Calculated properties

Formula & System & Theory & Shortest bond from adsorbate N to surface Ta [Å] \\
\hline
N$_2$(ads) on clean Ta(110) & adsorbed as the whole molecule, 0.81 per square nanometre & RPBE & 2.08 \\